Calculated properties

crystal & symmetry & theory & CIE 1976 lightness & a* coordinate in CIELAB color space & b* & CIELAB chroma C* \\
\hline
Hf$_{2}$Mg$_{2}$Sc$_{3}$ & Cmmm, no. 65 & r2SCAN & 79 & 1 & 0.00 & 1 \\
Bi$_{2}$Ga & P6/mmm, no. 191 & r2SCAN+rVV10 & 86 & 8 & 1 & 8 \\
Zn$_{5}$Cu$_{3}$ & Cmmm, no. 65 & r2SCAN & 76 & -5 & -9 & 10 \\
ZnPt$_{5}$Mg$_{4}$ & P4/mmm, no. 123 & r2SCAN & 82 & 2 & 3 & 4 \\
GaCu$_{2}$Mg$_{3}$Ca$_{2}$ & Cm, no. 8 & r2SCAN & 86 & 1 & 3 & 3 \\
Rh$_{5}$La$_{2}$Sb$_{2}$ & P4/mmm, no. 123 & r2SCAN & 77 & 2 & 3 & 4 \\
Ga$_{3}$CuLa$_{4}$ & P4/mmm, no. 123 & r2SCAN & 84 & -5 & 4 & 6 \\
IrRuRh2Se8 & P2/m, #10 & r2SCAN & 73 & -2 & -3 & 4 \\
ScU$_{3}$Sb$_{5}$ & P6$_{3}$/mcm, no. 193 & r2SCAN+rVV10 & 77 & -1 & 3 & 3 \\
In$_{8}$Ag$_{4}$Sr & I4/mmm, no. 139 & r2SCAN & 90 & 1 & 0.00 & 1 \\
Ag$_{2}$PdMg$_{8}$ & C2/m, no. 12 & r2SCAN & 91 & -1 & 1 & 1 \\
VThB$_{4}$ & Cmmm, no. 65 & r2SCAN & 72 & -1 & 1 & 2 \\
CoCrAs & P-62m, no. 189 & r2SCAN & 76 & 2 & -1 & 2 \\
InMg$_{3}$ & I4/mmm, no. 139 & r2SCAN & 94 & 1 & 0.00 & 1 \\
La3Mg2Ag & Cmmm & r2SCAN & 80 & -2 & 2 & 3 \\
Ti3CNS & P-3m1 & r2SCAN & 78 & 3 & 19 & 19 \\
Pd$_{2}$YLiP$_{2}$ & P-3m1, no. 164 & r2SCAN & 60 & 10 & 1 & 10 \\
BaPtAuBi2 & P21/m & r2SCAN+rVV10 & 74 & 1 & 0.00 & 1 \\
NiZnSi & Pnma & r2SCAN & 77 & 0.00 & 4 & 4 \\
Rh$_{5}$Ti$_{2}$P & Pbam, no. 55 & r2SCAN & 79 & 1 & -4 & 4 \\
Au$_{2}$NiMo & P4mm, no. 99 & r2SCAN & 82 & 3 & 3 & 4 \\
PaPtK$_{2}$O$_{6}$ & Fm-3m, no. 225 & r2SCAN & 43 & -2 & -10 & 10 \\
NdLiGe$_{2}$ & Pnma, no. 62 & r2SCAN & 73 & 1 & -1 & 1 \\
Cu$_{4}$TiMg$_{2}$Sc & P4/mmm, no. 123 & r2SCAN & 75 & 1 & 5 & 5 \\